HSE06 (partly with r2SCAN force constants) + T-matrix and Boltzmann transport gives Si on Zn's site in zinc-blende ZnSe (space group F-43m) (charge +2, no free-carrier scattering, 1e20 defects/cm³) (remark: the same calculation in r2SCAN missed its lab check on dopants that give free carriers; the defect's scattering is probably a little low) a reduction of the lattice thermal conductivity at 300 K of 28 % and an added thermal resistivity at 300 K of 22 m K/kW.
PBEsol (partly with r2SCAN force constants) + T-matrix and Boltzmann transport predicts that the point defect Si_i in BN (space group F-43m, cubic) (q = +2, n_def = 1 × 10²⁰ cm⁻³, no scattering by free carriers) (remark: the same calculation in r2SCAN missed its lab check on dopants that give free carriers; the defect's scattering is probably a little low; from a small supercell, whose images affect the defect strongly) has a reduction of the lattice thermal conductivity at 300 K of 74 % and an added thermal resistivity at 300 K of 3.2 m K/kW.
HSE06 (partly with r2SCAN force constants) + T-matrix and Boltzmann transport predicts that the point defect Ir_Ge in Ge (uncharged, spin moment 1 μB per defect, 1e20 defects per cm³) (remark: the same calculation in r2SCAN missed its lab check; leaves out scattering by the defect's spin or reorientation; from a small supercell, whose images affect the defect strongly) has a reduction of the lattice thermal conductivity at 300 K of 55 % and an added thermal resistivity at 300 K of 19 m K/kW.
r2SCAN + T-matrix and Boltzmann transport gives interstitial Fe in wurtzite GaN (space group P63mc) (charge +2, 4 unpaired electrons, no free-carrier scattering, 1e20 defects/cm³, averaged over directions) (remark: this method missed its lab check on dopants that give free carriers; the defect's scattering is probably a little low; leaves out scattering by the defect's spin or reorientation) a reduction of the lattice thermal conductivity at 300 K of 62 % and an added thermal resistivity at 300 K of 6.9 m K/kW.
PBEsol (partly with r2SCAN force constants) + T-matrix and Boltzmann transport gives the point defect O_Te in ZnTe (neutral, O relaxed off-center, defect concentration 1 × 10²⁰ cm⁻³) (remark: the same calculation in r2SCAN missed its lab check) a reduction of the lattice thermal conductivity at 300 K of 66 % and an added thermal resistivity at 300 K of 89 m K/kW.